| Crystal | Symmetry | System | Method | Interatomic distance of the most elongated Cd-S neighbor pair at 20% strain in tension [Å] |
|---|---|---|---|---|
| cadmium monosulfide (CdS) | F-43m | in tension along [111], other stresses relaxed | r2SCAN meta-GGA | 3.082 |